First-principles data

We ran DFT-r2SCAN on a pair made of interstitial Ga and B replacing Ga in GaN (charge +1, Cs symmetry, local vibrational mode: the 2nd highest of 2, in a phonon gap) and found that its fraction of the mode's kinetic energy on one N atom 1.27 Å from the defect B atom is 0.47, its proportion of the vibrational mode's kinetic energy localised on the boron of the defect is 0.26, its kinetic energy fraction of the mode localized on a Ga neighbor at 1.93 Å from the defect B is 0.22 and its tilt of the defect B atom's oscillation direction away from the c-axis is 69 degrees.